DFT results

## AlZn (Cm), on the lattice of AlCu
GGA-PBEsol results
ρ(300 K): 4.5 uOhm cm

## LaYCu2 intermetallic (Amm2, no. 38), using the LaYPd2 cell parameters
GGA-PBEsol results
ρ(300 K): 65.1 uOhm cm

## Ti4AgAl3 intermetallic (I4/mmm, no. 139)
GGA-PBEsol results
ρ(300 K): 26.8 uOhm cm

## Sc2SiTe (R3m), on the lattice of Sc2GeTe
r²SCAN results
remark: doubtful
ρ(300 K): 38.4 uOhm cm

## Mg3Pd2CuGa3 (P-62m)
GGA-PBEsol results
ρ(300 K): 15.1 uOhm cm

## AgLa2Zn3Al4 intermetallic (P-4m2, no. 115)
GGA-PBEsol results
ρ(300 K): 19.1 uOhm cm

## SrCaAuZn intermetallic (Amm2, no. 38)
r²SCAN results
ρ(300 K): 23.3 uOhm cm

## ScPt2Ga4 intermetallic (R-3m, no. 166)
r²SCAN results
ρ(300 K): 16.6 uOhm cm

## Y3Ru2Cu intermetallic (P4/mmm, no. 123)
r²SCAN results
ρ(300 K): 13.0 uOhm cm

## IrAu3 (I4/mmm)
r²SCAN results
ρ(300 K): 18.7 uOhm cm

## Pd (Fm-3m), +0.8% uniaxial strain along [111]
r²SCAN results
ρ(300 K): 9.6 uOhm cm
expt.: unstrained Pd (Fm-3m): resistivity = 10.8 μΩ cm (293 K)

## Sc4NS3 (Cmmm, no. 65), using the Sc4BS3 cell parameters
GGA-PBEsol results
ρ(300 K): 40.3 uOhm cm

## tantalum tungsten molybdenum arsenide TaW2MoAs4 (Amm2, no. 38)
GGA-PBEsol results
ρ(300 K): 24.4 uOhm cm

## zirconium titanium nitride ZrTi2N3 (R32, no. 155)
GGA-PBEsol results
ρ(300 K): 18.7 uOhm cm

## MgTiAuCu intermetallic (F-43m, no. 216), using the MgTiAuAg cell parameters
GGA-PBEsol results
ρ(300 K): 46.6 uOhm cm

## Ti2NbTa3N6 (R3)
GGA-PBEsol results
ρ(300 K): 20.6 uOhm cm

## zirconium rhodium zinc germanide Zr3RhZn3Ge2 (P-62m, no. 189)
GGA-PBEsol results
ρ(300 K): 36.5 uOhm cm

## Zr2AuAl2 intermetallic (P4/mbm, no. 127)
GGA-PBEsol results
ρ(300 K): 58.7 uOhm cm

## ordered PdIn0.5Al0.5 (Fm-3m, no. 225)
GGA-PBEsol results
remark: doubtful: two programs disagree under PBEsol
ρ(300 K): 11.3 uOhm cm

## SrMgZnSi2 (I-4m2)
r²SCAN results
ρ(300 K): 43.2 uOhm cm

## titanium arsenide TiAs (P63/mmc, no. 194)
GGA-PBEsol results
ρ(300 K): 32.1 uOhm cm

## CaRu2GeP (I4mm, no. 107)
GGA-PBEsol results
ρ(300 K): 24.6 uOhm cm

## LaLuNiCu intermetallic (Amm2, no. 38)
r²SCAN results
ρ(300 K): 47.3 uOhm cm

## MoNi6In intermetallic (P4/mmm, no. 123)
GGA-PBEsol results
ρ(300 K): 42.9 uOhm cm